monoclinic calcium beryllium zinc arsenide (CaBeZnAs2) (P2/m, monoclinic) by r2SCAN+rVV10 => volumetric mass density 4.61 g/cm³, ΔE vs. competing phases 22 meV per atom, E_coh 3.55 eV per atom
rhombohedral titanium vanadium ruthenium germanide (TiV2Ru5Ge2) (R-3m, rhombohedral) by DFT-r2SCAN => volumetric mass density 9.83 g/cm³, E_coh 5.86 eV per atom, electronic DOS g(E_F) 0.471 per eV per atom
rhombohedral rubidium barium hydride (RbBaH3) (R-3, rhombohedral) by r2SCAN+rVV10 => volumetric mass density 2.94 g/cm³, ΔE vs. competing phases 120 meV per atom, E_coh 2.40 eV per atom
LuRuSi (P4/nmm) by DFT-r2SCAN => volumetric mass density 9.20 g/cm³, ΔE vs. competing phases 31 meV per atom, E_coh 5.94 eV per atom, electronic DOS g(E_F) 0.52 per eV per atom
tetragonal erbium palladium silicide (ErPd2Si2) (I4/mmm, tetragonal) by DFT-r2SCAN => volumetric mass density 8.67 g/cm³, ΔE vs. competing phases -66 meV per atom, electronic DOS g(E_F) 0.43 per eV per atom
monoclinic cesium calcium bismuth fluoride (CsCaBiF6) (P21/m, monoclinic) by DFT-PBE => volumetric mass density 5.14 g/cm³, ΔE vs. competing phases 44 meV per atom, E_coh 4.32 eV per atom
tetragonal Th2O2TeS (P4mm, tetragonal), ISPIN = 1 by DFT-r2SCAN => volumetric mass density 8.77 g/cm³, E_coh 6.89 eV per atom
orthorhombic barium lanthanum rhodium silicide (Ba2LaRh3Si3) (Pmmn, orthorhombic) by r2SCAN+rVV10 => volumetric mass density 5.75 g/cm³, ΔE vs. competing phases 43 meV per atom, E_coh 5.38 eV per atom, electronic DOS g(E_F) 0.49 per eV per atom